| Compound | Theory | Mo–I interatomic distance for the bond that reacts in the first reactant [Å] | Mayer bond order of the reacting Mo-I bond in the first reactant | Hirshfeld partial charge on the Mo atom of the first reactant [e] | Length of the reacting Al–N bond in the second reactant [Å] | Mayer bond order of the second reactant's reacting aluminum–nitrogen bond | Hirshfeld partial charge on the Al atom of the second reactant [e] |
|---|---|---|---|---|---|---|---|
| gas-phase ligand exchange MoO2I2 + Al(N(CH3)2)3 → MoO2(N(CH3)2)I + Al(N(CH3)2)2I | ωB97X-D3(BJ) | 2.57 | 1.12 | 0.75 | 1.78 | 1.11 | 0.58 |